| formula | system | functional | remark | result |
|---|---|---|---|---|
| indium gallium oxide (amorphous, 2 In per 1 Ga) | In atom (bonded to 4 O; to 6 O without the defect; 2.73 Å from the defect) at an O vacancy (charge +2; the missing O was bonded to 4 In; nearest metals In at 2.2 Å, In at 2.4 Å, In at 2.6 Å, In at 2.7 Å and In at 3.5 Å) | DFT-r2SCAN | such values missed their lab check, which had only other elements; a learned potential made the glass; the sign means little, as η is near 1 | ¹¹⁵In C_Q 413 MHz; η (EFG) 0.93 |
| indium zinc oxide (amorphous, 5 In per 1 Zn) | In atom (bonded to 5 O; 3.39 Å from the defect) at an O vacancy holding one H (charge +1; as H on metal; the missing O was bonded to 3 In; nearest metals In at 2.0 Å, In at 2.3 Å, In at 2.3 Å, Zn at 3.0 Å and In at 3.4 Å) | LAK on r2SCAN geometries | such values missed their lab check, which had only other elements; a learned potential made the glass | ¹¹⁵In C_Q -128 MHz |